Computed values

bare TiN(100), reaction [C2H5S2]* + Ru(EtCp)2 → EtCp* + [C2H5S2]Ru(EtCp)* (Ru(EtCp)2 = bis(ethylcyclopentadienyl)ruthenium) at a full inhibitor layer of 1,2-ethanedithiol (bound by ethanedithiol → C2H5S2* + ½ H2; 3.4 per nm²), less one molecule per cell,, 1.78 nm² cell, gas at 10 Pa by transition-state theory on optB88-vdW//r2SCAN+rVV10 (remark: not checked against measurements; an unconfirmed saddle; other bonds change too; the product can fall back, so it assumes a further step that takes 1 s; the reference layer relaxed to a lower form; with estimated vibrations) → common logarithm of the net per-site reaction rate in s⁻¹ at 150 °C, competition from other reactions ignored -13.4, common logarithm of the net per-site reaction rate in s⁻¹ at 250 °C, competition from other reactions ignored -12.6, common logarithm of the net per-site reaction rate in s⁻¹ at 350 °C, competition from other reactions ignored -12.8
amorphous HfO2 with no terminating surface groups, reaction [C6H5N]H* + Hf(NMe2)4 → [C6H5N]Hf(NMe2)3* + HNMe2 (Hf(NMe2)4 = tetrakis(dimethylamido)hafnium) at a full inhibitor layer of aniline (bound by aniline → C6H6N* + H*; 1.7 per nm²), 10 Pa gas pressure, 1.19 nm² cell by transition-state theory on optB88-vdW//r2SCAN+rVV10 (remark: not checked against measurements; one patch of a glass that a learned potential made; with estimated vibrations) → common logarithm of the net per-site reaction rate in s⁻¹ at 150 °C, competition from other reactions ignored -10.7, common logarithm of the net per-site reaction rate in s⁻¹ at 250 °C, competition from other reactions ignored -8.2, common logarithm of the net per-site reaction rate in s⁻¹ at 350 °C, competition from other reactions ignored -7.9